{"formula": "[Mo(H3SiO4)(OH)3(H2O)] dissolved in water", "case": "trigonal bipyramidal, triplet, ligand bound by 1 O, protonated at O ×3; ligand, in any protonation state: silicate", "xc": "B3LYP-D4/C-PCM with no outer waters", "O–H bond length of the H with the most positive partial charge [Å]": 0.972, "zero-point vibrational energy (ZPVE) [kJ/mol]": 295.1, "coordination number of the Mo center": 5}
{"formula": "dication [La(NH2OH)(OH)(H2O)6]²⁺ in water", "case": "square antiprismatic, singlet, ligand bound by 1 amine N, protonated at O on N; ligand, in any protonation state: hydroxylamine", "xc": "B3LYP-D4/C-PCM with no outer waters", "O–H bond length of the H with the most positive partial charge [Å]": 0.970, "zero-point vibrational energy (ZPVE) [kJ/mol]": 509.5, "coordination number of the La center": 8}
{"formula": "aqueous species Co(NO3)3(H2O)3⁻", "case": "octahedral, quartet, ligand bound by 3 O; ligand, in any protonation state: nitrate", "xc": "B3LYP-D4/C-PCM with no outer waters", "O–H bond length of the H with the most positive partial charge [Å]": 0.971, "zero-point vibrational energy (ZPVE) [kJ/mol]": 321.6, "coordination number of the Co center": 6}
{"formula": "[Pt(C3H2O4)(OH)2(H2O)2] dissolved in water", "case": "octahedral, singlet, ligand bound by 2 carboxyl O; ligand, in any protonation state: malonate", "xc": "B3LYP-D4/C-PCM with no outer waters", "O–H bond length of the H with the most positive partial charge [Å]": 0.977, "zero-point vibrational energy (ZPVE) [kJ/mol]": 351.6, "coordination number of the Pt center": 6}
{"formula": "[Hf(C9H6NO)(OH)5]2- in aqueous media", "case": "pentagonal bipyramidal, singlet, ligand bound by 1 phenolic O and 1 ring N; ligand, in any protonation state: 8-hydroxyquinolinate", "xc": "B3LYP-D4/C-PCM with no outer waters", "O–H bond length of the H with the most positive partial charge [Å]": 0.967, "zero-point vibrational energy (ZPVE) [kJ/mol]": 504.0, "coordination number of the Hf center": 7}
{"formula": "[Y(C2H6O7P2)(H2O)7]⁺(aq)", "case": "capped square antiprismatic, singlet, ligand bound by 2 phosphoryl O, protonated at alcohol O and phosphoryl O ×2; ligand, in any protonation state: 1-hydroxyethane-1,1-diphosphonate", "xc": "B3LYP-D4/C-PCM with no outer waters", "O–H bond length of the H with the most positive partial charge [Å]": 0.973, "zero-point vibrational energy (ZPVE) [kJ/mol]": 733.6, "coordination number of the Y center": 9}
{"formula": "[NiBr2(H2O)4] dissolved in water", "case": "octahedral, triplet", "xc": "B3LYP-D4/C-PCM with no outer waters", "O–H bond length of the H with the most positive partial charge [Å]": 0.972, "zero-point vibrational energy (ZPVE) [kJ/mol]": 262.0, "coordination number of the Ni center": 6}
{"formula": "[SbOF3(OH)2]2- in aqueous media", "case": "octahedral, singlet", "xc": "B3LYP-D4/C-PCM with no outer waters", "O–H bond length of the H with the most positive partial charge [Å]": 0.971, "zero-point vibrational energy (ZPVE) [kJ/mol]": 89.6, "coordination number of the Sb center": 6}
{"formula": "solution-phase [Ru(NH3)5(H2O)2]⁴⁺ in H2O", "case": "capped trigonal prismatic, singlet", "xc": "B3LYP-D4/C-PCM with no outer waters", "O–H bond length of the H with the most positive partial charge [Å]": 0.974, "zero-point vibrational energy (ZPVE) [kJ/mol]": 674.5, "coordination number of the Ru center": 7}
{"formula": "aqueous species Ba(C2H5O7P2)(H2O)6⁻", "case": "distorted dodecahedral, singlet, ligand bound by 2 phosphoryl O, protonated at alcohol O and phosphoryl O; ligand, in any protonation state: 1-hydroxyethane-1,1-diphosphonate", "xc": "B3LYP-D4/C-PCM with no outer waters", "O–H bond length of the H with the most positive partial charge [Å]": 0.972, "zero-point vibrational energy (ZPVE) [kJ/mol]": 615.3, "coordination number of the Ba center": 8}
{"formula": "[Cr(C2H5O7P2)(H2O)4] dissolved in water", "case": "octahedral, quartet, ligand bound by 2 phosphoryl O, protonated at alcohol O and phosphoryl O; ligand, in any protonation state: 1-hydroxyethane-1,1-diphosphonate", "xc": "B3LYP-D4/C-PCM with no outer waters", "O–H bond length of the H with the most positive partial charge [Å]": 0.973, "zero-point vibrational energy (ZPVE) [kJ/mol]": 521.9, "coordination number of the Cr center": 6}
{"formula": "[Co(C2H3N3)2(H2O)4]3+ cation in aqueous media", "case": "octahedral, singlet, ligand bound by 2 ring N, protonated at ring N ×2; ligand, in any protonation state: 1,2,4-triazole", "xc": "B3LYP-D4/C-PCM with no outer waters", "O–H bond length of the H with the most positive partial charge [Å]": 0.975, "zero-point vibrational energy (ZPVE) [kJ/mol]": 606.1, "coordination number of the Co center": 6}
{"formula": "[CrO3(C2H4O2)] dissolved in water", "case": "tetrahedral, singlet, ligand bound by 1 carboxyl O, protonated at carboxyl O; ligand, in any protonation state: acetate", "xc": "B3LYP-D4/C-PCM with no outer waters", "O–H bond length of the H with the most positive partial charge [Å]": 0.990, "zero-point vibrational energy (ZPVE) [kJ/mol]": 190.6, "coordination number of the Cr center": 4}
{"formula": "aqueous [Co(CH2N5)(OH)(H2O)4]⁺", "case": "octahedral, singlet, ligand bound by 1 ring N; ligand, in any protonation state: 5-aminotetrazolate", "xc": "B3LYP-D4/C-PCM with no outer waters", "remark": "a structure keeps a stray imaginary mode", "O–H bond length of the H with the most positive partial charge [Å]": 0.974, "zero-point vibrational energy (ZPVE) [kJ/mol]": 449.5, "coordination number of the Co center": 6}
{"formula": "[TaO(C3H2O4)(OH)3]2- in aqueous media", "case": "distorted octahedral, singlet, ligand bound by 2 carboxyl O; ligand, in any protonation state: malonate", "xc": "B3LYP-D4/C-PCM with no outer waters", "O–H bond length of the H with the most positive partial charge [Å]": 0.968, "zero-point vibrational energy (ZPVE) [kJ/mol]": 248.1, "coordination number of the Ta center": 6}
{"formula": "[WOF(OH)4]2- in aqueous media", "case": "octahedral, doublet", "xc": "B3LYP-D4/C-PCM with no outer waters", "O–H bond length of the H with the most positive partial charge [Å]": 0.969, "zero-point vibrational energy (ZPVE) [kJ/mol]": 145.7, "coordination number of the W center": 6}